crystal & space group & method & result \\
\hline
HgScC2O6 & P-1, no. 2 & r²SCAN shifted to the HSE06 gap & refractive index in the long-wavelength limit 1.93; electronic contribution to the dielectric constant 3.73; index of refraction n for 589 nm light 2.00; long-wavelength Δn 0.278; Δn at 589 nm 0.348; Abbe number V_d 17 \\
FeAcSbO6 & P-31c, no. 163 & r²SCAN+U shifted to the HSE06 gap & refractive index in the long-wavelength limit 2.21; electronic contribution to the dielectric constant 4.88; index of refraction n for 589 nm light 2.21; long-wavelength Δn 0.307; Δn at 589 nm 0.800; absorption threshold for vertical transitions at α = 1 μm⁻¹ 1.55 eV \\